Computed values

Crystal & Space group & Theory & Mean atomic volume [A^3/atom] \\
\hline
AgMg$_2$GaS$_4$ & I-42m & PET-OMat-S (machine-learned potential) & 22.6 \\
BaSrO4 & Amm2 & r²SCAN & 19.1 \\
beryllium monosulfide (BeS) & P4$_2$/mnm & WC & 14.9 \\
ScNi$_4$Zn & F-43m & r²SCAN & 12.5 \\